[r2SCAN+rVV10] Sc2O(221) slab [Pn-3m]: surface energy = 1.16 J/m2
[DFT (r2SCAN)] MnFe6Co2(201) slab [C2/m]: surface energy = 2.55 J/m2
[DFT (r2SCAN)] Mo4SiO8 [F-43m], (110) surface: surface energy = 1.25 J/m2
[DFT (r2SCAN)] LiPdGa(0001) slab [P3m1]: surface energy = 0.64 J/m2
[DFT (r2SCAN)] LiLuO2(100) slab [I41/amd]: surface energy = 1.04 J/m2
[r2SCAN+rVV10] Mg3Ga2Sb2TeSe2 [Imm2], (100) surface: surface energy = 0.61 J/m2
[r2SCAN+rVV10] ordered Cd0.5Zn0.5S(01-18) slab [R3m]: surface energy = 0.59 J/m2
[DFT (r2SCAN)] Mg2InSbSe2(010) slab [Imm2]: surface energy = 0.42 J/m2
[DFT (r2SCAN)] luberoite (Pt5Se4), (001) slab: surface energy = 0.54 J/m2
[DFT (r2SCAN)] ordered Rb1.5K0.5LiFeF6(001) slab [P4/nmm]: surface energy = 0.45 J/m2
[DFT (r2SCAN)] Cu2MnSnO4(11-1) slab [P2/m]: surface energy = 0.74 J/m2
[r2SCAN+rVV10] MoSe2(10-13) slab [P31m] (remark: perhaps lowered by a distortion): surface energy = 0.37 J/m2
[r2SCAN+rVV10] LuCuCdZnTe4(11-20) slab [R3m]: surface energy = 0.51 J/m2
[DFT (r2SCAN)] scheelite-type LuVO4 [I41/a], (123) surface: surface energy = 1.10 J/m2
[DFT (r2SCAN)] Ta2NbB2(100) slab [P4/mbm]: surface energy = 3.41 J/m2
[r2SCAN+rVV10] (As2)(S6)2(As4O6)2(11-26) slab [R-3m]: surface energy = 0.15 J/m2